Simulation summary

1. Si0.5Ge0.5(100)-(2×1), with one H on each dimer atom, etch step (*Si)GeH3 + *Si-H → *Si + *Si + GeH4(g) (GeH4 leaving, with a neighbour's H; once the site has reacted with 2 H2), at the Ge that starts bonded to H at 1.53, H at 1.53, H at 1.54 and Si at 2.39 Å, whose 2.39 Å bond breaks, 1.22 nm² cell: r2SCAN+rVV10 (remark: not checked against measurements; may include the relief of strain in an etched pit; one random arrangement of the alloy) reaction energy (to the adsorbed products, before desorption) 1.68 eV